formula & symmetry & system & theory & remark & B 1s core-level binding energy shift from the defect-free crystal [eV] \\
\hline
BN & F-43m & Be on B's site next to a vacancy of N, charge 0, atom: B with 3 N at 1.53 Å, 1.6 Å from the defect & PBEsol ΔSCF on r2SCAN geometries & such values missed their lab check, which had only other elements & -0.28 \\